ordered Sn0.5Ge0.25Si0.25 (space group Pm) by PBE+D3 → average DOS within approximately ±0.4 eV of the Fermi level 0.086 states/eV per atom
scandium orthoaluminate (space group Pm-3m) by rigid-ion Morse (force field) (remark: without LO-TO splitting) → highest optical phonon frequency at Γ 835 cm-1
La6HgInC2 (space group P4/mmm) by PBEsol → volume per atom 27.3 Å³ per atom
PdNiGeSi (space group Pm) by MACE-MPA-0 (machine-learned potential) → volume per atom 14.2 Å³ per atom
Pb4Sn3S5Se2 (space group R3m), -3% (0001) biaxial strain by PET-MAD-S 1.6 (machine-learned potential) → strain energy per atom 10.27 meV per atom, mean in-plane stress (negative in compression) -2.055 GPa
Na2Zn3Te4 (space group P-43m) by LDA → volume per atom 28.1 Å³ per atom
InSc2N3 (space group P-3m1), (0001) in-plane biaxial strain of +1.6%, no out-of-plane cell relaxation by PBE → strain energy per atom 8.236 meV per atom, mean in-plane stress (negative in compression) 7.181 GPa
ordered AlAs0.5P0.5 (space group P3m1) by PBE+D3 → calculated E_g 1.60 eV
Zr3GeO8 (space group P2/m), on the lattice of Sn3GeO8 by PBE → calculated E_g^dir 2.409 eV
Mn2AgAl (space group P4/mmm), no spin by PBEsol → average DOS within approximately ±0.4 eV of the Fermi level 1.736 states/eV per atom, ΔE vs. FM start 493.5 meV per Mn atom
Pb5HgSe5Te (space group P3m1) by PBEsol → enthalpy of formation -0.32 eV per atom
AlB7N8 (space group Cmm2), -1.5% uniaxial strain along [100] by PBE+D3(BJ) → cell length a 5.109 Å, b lattice parameter 12.94 Å, cell length c 4.499 Å, D_calc 2.397 g/cc, ⟨d_NN⟩ 1.463 Å, minimum first-shell coordination distance d_min of Al 1.679 Å
ordered Cd0.75Zn0.25S0.375Se0.625 (space group R3m) by PBE (remark: doubtful: it includes the strain energy of another functional's geometry) → enthalpy of formation -0.45 eV per atom
InGa3Al2N6 (space group P-4m2), -1.5% biaxial strain in the (110) plane by PBE → out-of-plane strain ε_⊥ for the (110) orientation 1.553 %
CeAuSn (space group P63mc), -1% axial strain in the [0001] direction by PBEsol → mean transverse normal strain 0.237 %
Na2Fe2Ge2O7 (space group Ama2) by PBE+U → enthalpy of formation -1.96 eV per atom